Q: What does r²SCAN+rVV10 + harmonic transition-state theory on rescaled rev-vdW-DF2 geometries and vibrations give for N out-diffusion at the Si-terminated tetragonal MoSi2(112) surface (1.2 N atoms/nm², from its most stable site up to 2.15 Å deep to that on the surface) (remark: not checked against measurements)?
A: The log₁₀ k (T = 200 °C, k in s⁻¹) is 8.9, the log₁₀ k (T = 300 °C, k in s⁻¹) is 9.6 and the log₁₀ k (T = 400 °C, k in s⁻¹) is 10.2.

Task: estimate the rev-vdW-DF2 + harmonic transition-state theory result for oxygen in-diffusion at Ir(111) (1.7 O atoms/nm², from its most stable site on the surface to that up to 2.15 Å deep).
Answer: log₁₀ k (T = 200 °C, k in s⁻¹) -19.8, log₁₀ k (T = 300 °C, k in s⁻¹) -14.2 and log₁₀ k (T = 400 °C, k in s⁻¹) -10.2

Q: What does transition-state theory on r²SCAN-D4//PBE0-D3(BJ) with Lindemann falloff give for the gas-phase reaction Zr(CH3)2Cp2 → Zr(CH2)Cp2 + CH4 (remark: the same calculation in ωB97M-V missed its lab check on main-group rates)?
A: The log10 k (s⁻¹) at 300 °C in 100 Pa N2 is -1.5.

Q: What does transition-state theory on r²SCAN+rVV10 give for the reaction Si-O + H2 → Si-H + H-O of one molecule with one Si-O bond in amorphous HfSiO4 (at one 1.62 Å bond picked as typical, with the attacked Si bonded to 4 O, and the leaving O to 2 Si at an angle of 133° to the bond) (remark: not checked against measurements; a learned potential made the glass; may be several orders of magnitude too high; the search is unsure in glasses with a metal; no tunnelling or back reaction)?
A: The log10(k/s⁻¹) at 25 °C, with the molecule already next to the bond is -34.1 and the log10 per-bond rate (s⁻¹, equilibrated with 1 bar of gas, 25 °C) is -38.0.

Task: estimate the transition-state theory on r²SCAN+rVV10 result for the reaction Si-N + H2O → Si-OH + H-N of one molecule with one Si-N bond in amorphous SiOCN with 11% H (modelled as Si40O40N18C10H14) (at one 1.73 Å bond picked for a low transition state, with the attacked Si bonded to 2 O, 1 N and 1 C, and the leaving N to 3 Si at angles of 107° and 135° to the bond) (remark: not checked against measurements; the glass is a bond-switching model; may be several orders of magnitude too high; rough, as the saddle's unstable mode wasn't resolved; the attacked bond doesn't fully break; no tunnelling or back reaction).
Answer: log10(k/s⁻¹) at 25 °C, with the molecule already next to the bond -4.8 and log10 per-bond rate (s⁻¹, equilibrated with 1 bar of gas, 25 °C) -4.9

Q: What does transition-state theory on r²SCAN+rVV10 give for the reaction Si-O + H2O → Si-OH + H-O of one molecule with one Si-O bond in amorphous fluorinated silicon oxide (SiOF) with 7 at.% fluorine (simulation cell Si36F8O68) (at one 1.63 Å bond picked for a low transition state and for a low product, with the attacked Si bonded to 4 O, and the leaving O to 2 Si at an angle of 123° to the bond) (remark: not checked against measurements; the glass is a bond-switching model; may be several orders of magnitude too high; no tunnelling or back reaction)?
A: The log10(k/s⁻¹) at 25 °C, with the molecule already next to the bond is -1.5 and the log10 per-bond rate (s⁻¹, equilibrated with 1 bar of gas, 25 °C) is -3.0.

Q: What does transition-state theory on r²SCAN+rVV10 give for the reaction Si-O + NH3 → Si-NH2 + H-O of one molecule with one Si-O bond in phosphosilicate glass (PSG) with P:Si = 1:8 (Si32P4O74 model) (at one 1.6 Å bond picked as typical, with the attacked Si bonded to 4 O, and the leaving O to 2 Si at an angle of 161° to the bond) (remark: not checked against measurements; the glass is a bond-switching model; may be several orders of magnitude too high; the attacked bond doesn't fully break; no tunnelling or back reaction)?
A: The log10(k/s⁻¹) at 25 °C, with the molecule already next to the bond is -29.0 and the log10 per-bond rate (s⁻¹, equilibrated with 1 bar of gas, 25 °C) is -29.3.

Task: estimate the transition-state theory on r²SCAN+rVV10 result for the reaction Al-O + HF → Al-F + H-O of one molecule with one Al-O bond in Al2SiO5 in non-crystalline form (at one 1.75 Å bond picked as typical, with the attacked Al bonded to 4 O, and the leaving O to 3 Al at angles of 93° and 146° to the bond) (remark: not checked against measurements; a learned potential made the glass; other bonds change too; the search is unsure in glasses with a metal; rough, as the saddle's unstable mode wasn't resolved; a higher saddle may lie on the way; no tunnelling or back reaction).
Answer: log10(k/s⁻¹) at 400 °C, with the molecule already next to the bond 2.6, log10 per-bond rate (s⁻¹, equilibrated with 1 bar of gas, 400 °C) -0.1, log10(k/s⁻¹) at 900 °C, with the molecule already next to the bond 6.9 and log10 per-bond rate (s⁻¹, equilibrated with 1 bar of gas, 900 °C) 2.3